DFT results

bare wurtzite ZnO(10-10), ordered monolayer of the sulfonic acid C10H5F17O3S (R-SO3H → RSO3* + H*, R = 1H,1H,2H,2H-perfluorodecyl, H* on a surface anion), molecules packed at 2.98 per nm², 1 to a cell
functional: BEEF-vdW on rev-vdW-DF2 geometries
remark: not checked against measurements
reaction energy per molecule (from the uncoated surface and the gas, negative if favourable): -3.52 eV

clean Pt(111), ordered monolayer of the carboxylic acid C11H5F17O2 (R-COOH → RCOO* + ½ H2, R = 1H,1H,2H,2H-perfluorodecyl), molecules packed at 3.75 per nm², 1 to a cell
functional: BEEF-vdW on rev-vdW-DF2 geometries
remark: not checked against measurements
reaction energy per molecule (from the uncoated surface and the gas, negative if favourable): -0.64 eV
work function of the uncoated surface: 5.92 eV

bare rutile TiO2(110), ordered monolayer of the carboxylic acid C13H26O2 (R-COOH → RCOO* + H*, R = dodecyl, H* on a surface anion), molecules packed at 2.61 per nm², 1 to a cell
functional: BEEF-vdW on rev-vdW-DF2 geometries
remark: not checked against measurements; sensitive to the slab's thickness
reaction energy per molecule (from the uncoated surface and the gas, negative if favourable): -2.00 eV